First-principles data

Calculations on the reaction Mo(Cp)* → Mo(cyclo[CCHCHCHCH])* + H* on Mo/N-terminated β-Mo2N(001) with harmonic transition-state theory on r2SCAN+rVV10//rev-vdW-DF2 (remark: the same calculation in rev-vdW-DF2 missed its lab check on barriers) yield a log10 k_fwd (s⁻¹) at 200 °C of 5.7, a log10 k_fwd (s⁻¹) at 300 °C of 6.8, a log10 k_fwd (s⁻¹) at 400 °C of 7.6 and a log10 of the reverse rate constant in s⁻¹ at 300 °C, per site at unit coverages of 6.7.
Calculations on the reaction Cl* + H* → HCl(g) (recombinative desorption) at facing atoms of two dimer rows (Ge-Cl and Ge-H) on otherwise clean Si(001)-2×1 (2.36 nm² cell) with rev-vdW-DF2//r2SCAN+rVV10 (remark: r2SCAN+rVV10 missed its lab check on barriers; a state with two lone dangling bonds may have a lower, spin-polarized form) yield an energy barrier of 1.02 eV, a barrier for the back reaction of the adsorbed products of 0.10 eV and a ΔE‡_overall, largest rise from any state to a subsequent one, desorption step included of 1.30 eV.
Calculations on SiF₃I* on Si-terminated t-WSi₂(112) with r2SCAN+rVV10//rev-vdW-DF2 (remark: the same calculation in rev-vdW-DF2 missed its lab check on binding energies) yield an adsorption Gibbs free energy ΔG_ads(T, p) at T = 200 °C and p = 10 Pa, harmonic approximation of 0.82 eV, an adsorption Gibbs free energy ΔG_ads(T, p) at T = 300 °C and p = 10 Pa, harmonic approximation of 1.06 eV and an adsorption Gibbs free energy ΔG_ads(T, p) at T = 400 °C and p = 10 Pa, harmonic approximation of 1.30 eV.
Calculations on a Ce-for-Si substitution in alpha-quartz silica [P3₂21, No. 154] with HSE (remark: the carriers may be the host's own; a charge may not be stable; a further charge may be stable; not checked against measurements) yield a most positive thermodynamically stable charge state of 2 e.
Calculations on 90° Shockley partials in aluminum phosphide (AlP) [F4̄3m, No. 216] (Burgers vector 1/6⟨112⟩, line along ⟨110⟩, glide plane (111), core structure: glide set, with the single-period reconstruction, dipole array with cores 19 Å apart) with r²SCAN (remark: this method missed its lab check; the cell has little or no gap, so it may not be converged) yield a relative core energy ΔE_core (vs the r2SCAN ground-state core, mean of Al and P cores) of 0.044 eV/Å.
With GGA-PBEsol, we obtain for Ir_3 cluster on the clean α-MoO₃(010) surface (lowest-energy geometry found, no chemical reaction with the support) (remark: the same calculation in r2SCAN+rVV10 missed its lab check; an atom lies within the surface) a dissociation energy for loss of one atom as an isolated adatom of 0.67 eV.
With HSE06 (partly with r2SCAN force constants) + T-matrix and Boltzmann transport, we obtain for a Ni-for-Mg substitution in rock-salt magnesium oxide (q = +2, defect density 1×10²⁰ cm⁻³, without phonon-carrier scattering) (remark: the same calculation in r2SCAN missed its lab check on dopants that give free carriers) a κ_lat at room temperature with the defects modeled as pure mass disorder of 47.5 W/m-K.
Calculations on gaseous Se(OEt) (name: ethoxoselenium) with PBE0-D3(BJ)//ωB97X-D3(BJ) (remark: not checked against measurements) yield an ionization energy without geometry relaxation of 8.69 eV, an adiabatic ionisation potential (AIP) of 8.49 eV, an E(neutral) − E(anion) with both at the neutral equilibrium geometry of 1.50 eV, an adiabatic EA of 1.76 eV and an anion vertical detachment energy of 1.89 eV.
With DD-PBE0 on HSE06 geometries, we obtain for F on O's site next to interstitial F in monoclinic HfO2 [P21/c] (charge +1, spin 1/2, on the O site with 3 Hf at a mean 2.08 Å, about C1 symmetry, nucleus: F with 1 O at 2.13 Å, 3 Hf at 2.22 to 2.47 Å and 1 F at 2.29 Å, part of the defect, 2.13 Å from the atom with the most spin) (remark: a lower, rearranged state exists) an a_iso(¹⁹F) of 309 MHz, an anisotropic hf coupling A_aniso of ¹⁹F (A∥ = A_iso + 2A_aniso) of 151 MHz and a spin density integrated over the atom's Voronoi cell of 0.077 electrons.
With HSE06 (relaxed in HSE06), we obtain for oxygen vacancy in amorphous indium–gallium–zinc oxide (In:Ga:Zn atomic ratio 3:1:2) (168-atom supercell, sample 7, EF at the CBM, referenced to ½O₂) (remark: a learned potential made the glass; not checked against measurements) an E_form,min + E_mig (long-range), charge +2 of 3.14 eV.
Calculations on the etch step (*Si)2SiCl2 → the surface without it + SiCl2(g) (SiCl2 leaving; once the site has reacted with 1 HCl) on silicon (100)-(2×1) with a single chlorine on each dimer atom (1.18 nm² surface cell) with RPBE//r2SCAN+rVV10 (remark: r2SCAN+rVV10 missed its lab check on desorption; includes the strain of a crowded layer) yield an E_rxn to the isolated products of 1.14 eV and a desorption energy (E_des) of the gas-phase product of -0.44 eV.
With PBEsol ΔSCF on r2SCAN geometries, we obtain for a Ti atom (bonded to 5 N at 2.00 to 2.13 Å and 1 F at 2.17 Å; bonded to the added F; 4.1 Å into the electrode from the electrode's outer plane) at interstitial F (2.3 Å into the electrode from the electrode's outer plane) in a stack of amorphous HfO2 between TiN(001) electrodes with 5.2 more O per nm² (remark: atoms' shifts narrowly missed their lab check; one small model of the interface; the stack has a lower, rebuilt form; includes a wider rearrangement of the stack; atoms move off their sites; a lower structure may be missing) a Ti 2p3/2 XPS peak position in binding energy (EF = 0, calibrated to one measured peak) of 455.41 eV, a Ti 2p XPS chemical shift from the mean line of the electrode interior in the defect-free stack of -0.10 eV, an initial-state Ti 2p CLS vs. the mean electrode-interior line without the defect of -0.06 eV and a total minus initial-state Ti 2p core-level shift, both measured from the mean line inside the electrode in the defect-free model of -0.04 eV.